Simulation summary

[PBE0-D3(BJ) on r2SCAN+rVV10 geometries] amorphous sp² network of BN, one N2 molecule, deepest energy well in a single cell, centered 3.06 Å from the closest atom of the undisturbed matrix, with a closest N–N contact of 3.09 Å (remark: not checked against measurements; the glass is a bond-switching model; for the intact gas, which may also react with the glass): E(host + dissolved gas) − E(host) − E(free gas) = -0.27 eV
[r2SCAN+rVV10 on rescaled r2SCAN geometries] Cu (space group Fm-3m, No. 225), Cl trapped at a vacancy, Cl adjacent to 12 Cu, relative to the vacancy-free host and Cl2 gas (remark: not checked against measurements): dissolution energy neglecting zero-point vibrations = 1.58 eV, solution energy including r2SCAN zero-point energy = 1.58 eV
[r²SCAN] TiC (space group Fm-3m, No. 225), B interstitial (B_i), energetically preferred site, B with 4 C and 4 Ti neighbors, B2H6 as the B source, H2 released (remark: not checked against measurements): dissolution energy neglecting zero-point vibrations = 2.08 eV, dissolution energy including zero-point vibrational energy = 1.77 eV
[r²SCAN] interstitial Li atom in fluorinated silicate glass (SiOF) containing 7% F, charge q = +1, E_F − E_VBM = E_g/2, mean of the per-cell minimum-energy sites (remark: not checked against measurements; the glass is a bond-switching model): solution energy relative to bulk Li = -1.92 eV, E_sol (ref. free Li atom) = -3.50 eV
[r2SCAN+rVV10] OSG (SiCOH) with one methyl group per three Si atoms (modeled as Si30C10O55H30), one H2 molecule, deepest energy well in a single cell, centered 2.77 Å from the closest atom of the undisturbed matrix, with a closest H–H contact of 2.82 Å (remark: not checked against measurements; the glass is a bond-switching model): E(host + dissolved gas) − E(host) − E(free gas) = -0.11 eV, ΔZPE of dissolution = 0.05 eV
[r2SCAN+rVV10] F-doped silicon oxide (SiOF) with 7 at.% F (amorphous Si36F8O68 model), one NH3 molecule, lowest-energy solute site in one amorphous cell, centred 2.38 Å from the nearest atom of the solute-free host, minimum solute–host separation r(N–Si) = 1.99 Å (remark: not checked against measurements; the glass is a bond-switching model): E(host + dissolved gas) − E(host) − E(free gas) = -0.67 eV, ΔZPE of dissolution = 0.17 eV
[r²SCAN] interstitial Al in amorphous SiBCN containing 8% H, charge q = +3, E_F − E_VBM = E_g/2, mean of the per-cell minimum-energy sites (remark: not checked against measurements; the glass is a bond-switching model; the guest binds to a flaw of the glass in some cells; the glass settled further in some cells): solution energy relative to bulk Al = 0.36 eV, E_sol (ref. free Al atom) = -3.22 eV
[RPBE on r2SCAN geometries] HfN (space group Fm-3m, No. 225), Mn-on-N substitution (Mn_N) (remark: not checked against measurements): heat of solution of manganese (references: bulk Mn, N2) = 6.56 eV
[r2SCAN on r2SCAN+rVV10 geometries] amorphous SiO2 of low density, one HF molecule, at one cell's lowest site, centred 2.63 Å from the nearest atom of the undisturbed glass, closest contact H to O 1.71 Å (remark: not checked against measurements; the glass is a bond-switching model): E(host + dissolved gas) − E(host) − E(free gas) = -0.36 eV
[r²SCAN] Ta5N6 (space group P63/mcm, No. 193), Cu-on-N substitution (Cu_N) (remark: not checked against measurements; the ideal crystal is unstable in this method): heat of solution of copper (references: bulk Cu, N2) = 3.62 eV
[HSE06 on r2SCAN geometries] indium interstitial in amorphous Ta2O5, charge q = +2, E_F − E_VBM = E_g/2, mean of the per-cell minimum-energy sites (remark: not checked against measurements; a learned potential made the glass): E_sol (ref. free In atom) = -2.95 eV
[RPBE on rescaled r2SCAN geometries] Al (space group Fm-3m, No. 225), B interstitial (B_i), lowest-energy site, B coordinated by 6 Al, B from B2H6 with H2 released (remark: the same calculation in r2SCAN missed its lab check on heats of solution): dissolution energy neglecting zero-point vibrations = 1.61 eV, solution energy including r2SCAN zero-point energy = 1.29 eV
[RPBE on r2SCAN geometries] V2N (space group P-31m, No. 162), Cu-on-N substitution (Cu_N), lowest-energy inequivalent site, rich limits bounded by the elemental phases or spontaneous vacancy formation, competing compounds not considered (remark: not checked against measurements): defect formation energy of dissolved Cu, V-rich chemical potentials, bulk Cu reference = 3.54 eV, defect formation energy of dissolved Cu, N-rich chemical potentials, bulk Cu reference = 6.08 eV
[PBEsol on r2SCAN geometries] NiSi (space group Pnma, No. 62), Fe-on-Si substitution (Fe_Si), rich conditions defined by equilibrium with the elemental solids or by vacancy formation energies falling to zero, other intermetallic or compound phases disregarded (remark: not checked against measurements): defect formation energy of dissolved Fe, Ni-rich chemical potentials, bulk Fe reference = 0.84 eV, defect formation energy of dissolved Fe, Si-rich chemical potentials, bulk Fe reference = 2.02 eV
[r²SCAN] AlNi (space group Pm-3m, No. 221), Mo-on-Al substitution (Mo_Al), rich conditions defined by equilibrium with the elemental solids or by vacancy formation energies falling to zero, other intermetallic or compound phases disregarded (remark: not checked against measurements): defect formation energy of dissolved Mo, Ni-rich chemical potentials, bulk Mo reference = 1.11 eV, defect formation energy of dissolved Mo, Al-rich chemical potentials, bulk Mo reference = 2.16 eV
[PBEsol on r2SCAN geometries] added Li atom in a-SiCN:H (H content 21 at.%), q = 0, ensemble mean over amorphous models, lowest-energy site in each (remark: not checked against measurements; the glass is a bond-switching model; charge or spin leaves the guest in some cells; the guest binds to a flaw of the glass in some cells; the glass settled further in some cells): solution energy relative to bulk Li = -1.03 eV, E_sol (ref. free Li atom) = -2.71 eV